Computed values

| Compound | Symmetry | Case | Theory | Remark | Result | experimental value |
|---|---|---|---|---|---|---|
| Ge<sub>2</sub>Se<sub>3</sub>Sn | P4/mmm | - | MACE-MPA-0 (machine-learned potential) | - | volume 24 Å³ per atom | - |
| Ba<sub>2</sub>O<sub>6</sub>SnTi | Amm2 | - | r2SCAN | - | longest distance from Ba to its first shell of neighbours 2.985 Å | - |
| cubic double perovskite barium magnesium tungstate | - | ε_[001] = -1.5%, uniaxial | PBE0@PBE | - | computed band gap 5.2 eV | - |
| Ga<sub>4</sub>S<sub>2</sub>SeTe | P3m1 | (0001) biaxial strain, ε = -1% | PBE0 | - | computed smallest direct gap 1.746 eV | - |
| O<sub>8</sub>Si<sub>3</sub>Ti | C2/m | constrained to the TiGe<sub>3</sub>O<sub>8</sub> lattice | PBE0 | - | computed smallest direct gap 4.051 eV | - |
| CrSe<sub>2</sub> (chromium diselenide) | - | two-dimensional crystal, uniaxial strain ε<sub>yy</sub> = +2%, y in-plane and ⊥ shortest lattice vector | r2SCAN | - | computed band gap 0.0 eV | - |
| In2HfTiSi2 | P-3m1 | - | PBE | - | density of states within about 0.2 eV of the Fermi level 0.791 states/eV per atom | - |
| O<sub>4</sub>SnTi | Pnc2 | - | HSE03 | - | computed band gap 4.2 eV | - |
| BiNaP<sub>2</sub>Se<sub>6</sub> | P2<sub>1</sub> | (001) biaxial strain, ε = +0.5% | revPBE+D3(BJ) | - | electron effective mass 1.11 electron masses | - |
| MgO<sub>3</sub>Zn<sub>2</sub> | P3m1 | ordered, space group P3m1, 33% unlike pairs | PBE+D3(BJ) | doubtful: it includes the strain energy of another functional's geometry | energy relative to the P63mc order -0.316 meV/atom | - |
| t-tellurium | - | ε_[11-20] = -0.8%, uniaxial | PBEsol+D3 | - | lowest optical phonon at the zone centre (negative if imaginary) 70.78 cm⁻¹ | - |
| GaInSb<sub>2</sub> | P3m1 | - | PET-OMAD-S (machine-learned potential) | without LO-TO splitting | highest zone-center phonon 197 cm⁻¹ | - |
| P<sub>2</sub>PbSn | P3m1 | - | RPBE+D3 | - | formation energy 0.0 eV per atom | - |
| kappa-aluminium oxide | - | - | r2SCAN | - | longest distance from O to its first shell of neighbours 2.242 Å | - |
| CuZr | Cm | ε_[100] = +2.4%, uniaxial | RPBE | - | density of states within about 0.2 eV of the Fermi level 0.985 states/eV per atom | - |
| Al<sub>2</sub>LaLuO<sub>6</sub> | R32 | - | optB88-vdW | - | computed smallest direct gap 4.784 eV | - |
| B<sub>2</sub>CSiZn | Pmn2<sub>1</sub> | external pressure of 3 GPa | PBEsol | - | lattice constant a 2.855 Å; lattice constant b 10.49 Å; lattice constant c 3.899 Å; density 3.614 g/cm³; mean distance to the nearest neighbour 1.835 Å; shortest distance from B to its first shell of neighbours 1.583 Å | - |
| CuNiV | Imm2 | ε_[001] = +3%, uniaxial | PBEsol | - | computed band gap 0.0 eV | - |
| ZnBi2TiO6 | P4mm | - | WC | - | computed smallest direct gap 2.204 eV | - |
| In3GaAl4O12 | R3 | - | PBEsol | - | electron effective mass 0.30 electron masses | - |
| GaGe | P6<sub>3</sub>mc | - | rVV10 | - | density of states within about 0.2 eV of the Fermi level 0.387 states/eV per atom | - |
| CoO<sub>2</sub>Zn | P1 | - | PBE | - | density 5.376 g/cm³; mean distance to the nearest neighbour 1.974 Å; lattice constant a 3.232 Å; lattice constant b 5.652 Å; lattice constant c 6.190 Å; mean distance from the Co site to its 4 nearest neighbours 1.978 Å | - |
| AlO<sub>6</sub>Sc<sub>3</sub> | Pm | - | PBEsol | - | mean distance from the Sc site to its first shell of neighbours 2.080 Å | - |
| O<sub>6</sub>PbSrTi<sub>2</sub> | I4mm | under uniaxial strain of -2.25% in the [001] direction, other dimensions fixed | PBEsol | - | computed band gap 2.0 eV | Pb0.5Sr0.5TiO3 (alloy): optical gap 3.55 eV (film) |